[r²SCAN+rVV10] Si(110) with a monolayer of H (one on each outermost Si atom), etch step (*Si)(*SiH)2SiF + H2O(g) → (*Si)(*SiH)SiF(OH) + *SiH2 (H2O breaking the Si-Si chain bond), 1.25 nm² surface cell: change in surface-normal dipole per cell at the TS vs. the pre-reaction surface (outward positive) = 0.11 e Å, charge q on the reacting O at the TS geometry by Hirshfeld partitioning = -0.18 e, charge q on the reacting H at the TS geometry by Hirshfeld partitioning = 0.04 e, change Δp in the outward component of the cell's electric dipole moment from the starting surface to the final state with products adsorbed = 0.17 e Å